First-principles data

Calculations on Ti2NbAl3 (space group P-3m1) with DFT (PBEsol) yield a mean atomic volume of 16.1 Å³ per atom.
With PET-MAD-S 1.6+D3(BJ) (machine-learned potential), we obtain for HfZr3Sn4S16 (space group P2/m) an incompressibility of 45 GPa.
Calculations on a neutral Se-on-Te antisite in TiSeTe (space group P-3m1) (under +1% of biaxial strain in the (0001) plane (on the ordered crystal's own axes), 24-atom cell, from the pure elements) with PBE+D3(BJ) yield a formation energy E_f of -0.48 eV.
With SevenNet-l3i5 (machine-learned potential), we obtain for the ordered In₀.₅Ga₀.₅As₀.₅Sb₀.₅(112̄0) surface (space group P3m1, trigonal) (4.4 Å film) a specific surface energy of 0.36 J m-2.
Calculations on Ge_Si (q = 0) (site 1 of 4) in GeSi₂N₄ (space group Pm, monoclinic) (28-atom cell, from the pure elements) with PET-OMat-S (machine-learned potential) yield a formation energy E_f of 2.33 eV.
Calculations on ordered Al₀.₂₅In₀.₅Ga₀.₂₅N (space group Cm, monoclinic) with GFN1-xTB (tight binding) yield a highest Gamma-point phonon wavenumber of the calculated cell of 486.7 1/cm.
With DFT (PBE), we obtain for the TaRuN(100) surface (space group P4/nmm, tetragonal) (6.0 Å film) a work function of 4.25 eV.
With rev-vdW-DF2, we obtain for a sheet of CrOBr (space group Pmmn) (2 layers) an ionization potential (IP) of 5.38 eV.